First-principles data

SiMe3(OMe) adsorbed on fluorinated monoclinic HfO2(-111), with 18.3 F per nm² (intact molecule, surface coverage 0.76 nm^-2) was studied in RPBE-D3//r2SCAN+rVV10 (remark: not checked against measurements; the surface is metastable, as it has a lower form; a bond of the surface opens), where its adsorbate binding energy Eb (more negative = stronger binding) equals -1.14 eV.
Within r2SCAN+rVV10, polar orthorhombic HfO₂ (space group 29) with cation-site Mg at 3.12% and compensating O vacancies on 1.56% of the O sublattice ((111) film, -1% biaxial strain, one Hf₃₁MgO₆₃ SQS) is found to have a Born effective charge Z* of Mg (average) of 2.26 e, a Born effective charge Z* of Hf (average) of 5.17 e and a Born effective charge Z* of O (average) of -2.58 e.